Calculated properties

* Co8NbZr3 in R3m, zirconium-site tantalum (next to 12 Co, 1 Nb and 3 Zr), Ta doping level: 11.1%: r2SCAN+rVV10 average DOS within approximately ±0.4 eV of the Fermi level 1.231 states/eV per atom
* SnH2F2 in P21, In substituting for Sn, 1 in 6: optPBE-vdW (remark: doubtful: differences from other cells or methods may come from unequal k-meshes, smearings or other settings) maximum site-projected spin moment 0.417 Bohr magnetons
* Tl5AlGa3Hf3 in F222: PBEsol formation enthalpy -0.06 eV atom⁻¹
* In4Cu4TeSe3S4 in P1: PET-OMat-S+D3(BJ) (machine-learned potential) formation enthalpy -0.40 eV atom⁻¹
* CoIr in R3m, cobalt-site ruthenium (site 4 of 4), Ru doping level: 6.25%: r2SCAN+rVV10 (remark: not the ground state; doubtful: differences from other cells or methods may come from unequal k-meshes, smearings or other settings) total spin moment ms of the cell 33.25 Bohr magnetons
* Mo2ReMnNb8 in C2/m: PET-OMat-S (machine-learned potential) average volume per atom 17.0 Å³ per atom
* BiSbSe2Te in P21/m, 2D slab, 2 layers thick: LDA ionization energy 5.45 eV
* InPd2Y2 in P4/mbm, palladium-site nickel, site fraction 1/12: r2SCAN substitution energy E_sub 1.12 eV
* Sr2SbBr in I41/amd: HSE06 calculated minimum direct band gap 1.691 eV, hole effective mass (harmonic mean over directions) 0.473 m_0
* hexagonal CsVCl3 in P63/mmc: HSEsol (remark: not the ground state) magnetic moment 0.60 μ_B/atom
* NiK2Br5 in P4/mmm, bromine-site chlorine (5-fold site), site fraction 1/20: PBEsol average DOS within approximately ±0.4 eV of the Fermi level 0.234 states/eV per atom, maximum site-projected spin moment 0.231 Bohr magnetons
* W2TiMoTe8 in Pmm2, neutral Cu interstitial, 24-atom cell: HSE06 average DOS within approximately ±0.4 eV of the Fermi level 0.182 states/eV per atom
* Ti2CoS4 (0 1 0) surface in C2/m, 5.0 Å thick film: PBEsol magnetic moment 0.14 μ_B/atom
* AuTi4C2As (11-20) surface in P-6m2, 6.2 Å thick film: HSE06 (remark: doubtful: it includes the strain energy of another functional's geometry) surface formation energy 2.13 J m⁻²
* GaCoY in P31m, gallium-site aluminum, site fraction 1/9: r2SCAN (remark: doubtful: the cells may differ in a second way, such as a distortion that only some of them made, so their differences needn't come from the stated change) cell length a 6.899 angstrom, unit-cell edge length c 3.788 angstrom, average bond length at the dopant site (12 nearest neighbors) 2.888 angstrom
* AgPd2Hf (1 1 0) surface in P4/mmm, 12.0 Å thick film: HSE06 calculated energy band gap 0.00 eV